Computed values

1. β-Si3N4 (P63/m), As on Si's site, charge -3, As relaxed off the site, like an interstitial beside a vacancy: PBEsol interatomic distance from As to its 3rd nearest N among the neighbours of As and of its original site 2.87 Å, As–N bond-stretching force constant (3rd closest N atom among the neighbours of As and of its original site) 1.8 eV/Å², distance r(As–N) to the 4th nearest N (counting atoms neighbouring As or its site before relaxation) 3.69 Å, As–N stretching force constant for the 4th nearest N among the neighbors of As and of its initial site -0.3 eV/Å²
2. clean monoclinic HfO2(001) surface, C atom (bonded to 2 H, C and Zn, and to Hf of the surface) of intact adsorbed ZnEt2, coverage 0.95 per nm²: PBEsol ΔSCF on r²SCAN+rVV10 geometries (remark: its lab check passed, but had no case like this; the surface is metastable, as it has a lower form) C 1s core-level binding energy (CLBE, from the surface's pre-adsorption vacuum level, aligned to one measured peak) 289.49 eV
3. amorphous InGaZnO4 with 6.9 OH/nm², band of the rock of SiH2 bonded to N and O (one mode per cell) at the reacting site before the step O-SiH2(NEt2)* + H2O → O-SiH2(OH)* + HNEt2 (earlier: SiH2(NEt2)2 binds at O-H and loses NEt2 as HNEt2), 1.2 nm² cell: PBEsol (remark: not checked against measurements; one small patch, and a learned potential made the glass) surface-normal component of the infrared intensity per cell 14 km/mol
4. single Pt_Al defect 5.7 Å beneath the Al-terminated NiAl(100) surface: rev-vdW-DF2 (remark: this method missed its lab check on pure metals; the clean slab may be magnetic) substitution energy of Pt for Al relative to bulk Pt and bulk Al 0.67 eV
5. theta-aluminum(III) oxide (C2/m, no. 12), N_O-Si_Al, charge +1, spin 1/2, on the Al site with 4 O at a mean 1.77 Å and the O site with 3 Al at a mean 1.79 Å, about C1 symmetry, nucleus: N with 1 Si at 1.72 Å and 2 Al at 1.86 to 1.97 Å, part of the defect and with the most spin: DD-PBE0 on HSE06 geometries a_iso(¹⁴N) 29.1 MHz, nitrogen-14 anisotropic hyperfine parameter (A∥ − a)/2 40.5 MHz, quadrupolar coupling constant C_Q for nitrogen-14 5.10 MHz, Voronoi atomic spin population ρ 0.849 electrons
6. amorphous gallium zinc oxide with an atomic Ga:Zn ratio of 1:5, O atom (of a hydroxyl; neighbours Zn at 1.94 Å (which has 4 O), Zn at 2.01 Å (4 O), Zn at 2.10 Å (4 O); H at 0.994 Å; 0.99 Å from the defect) at interstitial H (charge +1; as a hydroxyl; nearest metals Zn at 2.5 Å, Ga at 2.5 Å, Zn at 2.5 Å, Zn at 2.6 Å and Zn at 2.7 Å): LAK ΔSCF on r²SCAN geometries (remark: a learned potential made the glass; without the cell's charged background, about 0.2 eV higher per unit of positive charge) XPS chemical shift ΔE_b of the O 1s level relative to its mean in the defect-free film 1.17 eV
7. α-quartz silicon(IV) oxide (P3221, no. 154), Al_Si-K_i, in its lowest form at each charge: r2SCAN (remark: depends on the cell's size; not checked against measurements) minimum principal component of the elastic dipole tensor for q = 0 (positive = expansive) 7.1 eV, middle principal value of the elastic dipole tensor P_ij at q = 0 (positive = expands the crystal) 8.7 eV, largest principal value of the elastic dipole tensor in charge state 0 (positive for lattice expansion) 15.1 eV
8. argutite (germanium(IV) oxide), Cu_Ge defect, net spin 4 μB at charge +1 and 3 μB at charge 0: HISS (remark: such values missed their lab check) vertical emission energy for recombination of a conduction band electron with the defect in charge state +1 3.09 eV, optical ionization energy (vertical) for hole detrapping from charge +1 1.95 eV